DFT results

[BEEF-vdW] Ti2RuAu (P4/mmm, tetragonal), (110) surface, 8.6 Å slab (remark: doubtful: it includes the strain energy of another functional's geometry): surface energy σ = 1.68 J m⁻²
[DFT-HSE06] Mg2MnI6, neutral Mn vacancy in a sheet, 36-atom cell, from the pure elements (remark: doubtful: it includes the strain energy of another functional's geometry): E_f = 5.21 eV